When the aluminum-vacancy pair (Al_Si–V_N) in β-N4Si3 (net charge 0, on the nitrogen lattice site with 3 N–Si bonds of 1.73 Å) is calculated with r²SCAN (remark: such values missed their lab check), the initial-state N 1s binding-energy shift from the perfect crystal (mean over 2 atoms 2.2 Å from the defect's centre, the lower in value of 2 sorts there) is -0.69 eV, the initial-state N 1s binding-energy shift from the perfect crystal (one atom 2.2 Å from the defect's centre, the higher in value of 2 sorts there) is -0.52 eV, the initial-state N 1s binding-energy shift from the perfect crystal (one atom 2.7 Å from the defect's centre) is 0.40 eV, the initial-state N 1s binding-energy shift from the perfect crystal (mean over 2 atoms 3.0 Å from the defect's centre) is 0.15 eV, the initial-state N 1s binding-energy shift from the perfect crystal (mean over 2 atoms 3.1 Å from the defect's centre) is 0.24 eV and the initial-state N 1s binding-energy shift from the perfect crystal (mean over 2 atoms 3.4 Å from the defect's centre) is 0.24 eV.